DFT results

(11-20) rhombohedral Ca2LaN2 surface (space group R-3m), 5.5 Å thick film
functional: HSE06
remark: doubtful: it includes the strain energy of another functional's geometry
E_surf: 1.1 J m-2

(11-20) rhombohedral K2Na2HgAs2 surface (space group R-3m), 5.3 Å thick film
functional: PET-OMAD-S (machine-learned potential)
E_surf: 0.2 J m-2

(100) tetragonal CaCoPdGe2 surface (space group I-4m2), 6.1 Å thick film
functional: PBEsol
E_surf: 1.3 J m-2

(11-20) rhombohedral Sr3Ni3Ga4 surface (space group R3m), 20.5 Å thick film
functional: PBEsol
E_surf: 1.1 J m-2